Calculated properties

Pt overlayer on Rh(111) at a temperature of 160 °C and a pressure of 100 Pa by RPBE (remark: counted from water less hydrogen) → energy of adsorbed O 2.01 eV